transition state for diffusion of N into the Al-terminated θ-CuAl2(001) surface, 1.4 N atoms/nm², between its most stable site up to 2.15 Å deep and that 2.15 to 5 Å deep by rev-vdW-DF2 => largest displacement of a host atom 0.49 Å, strain energy of the host lattice 0.81 eV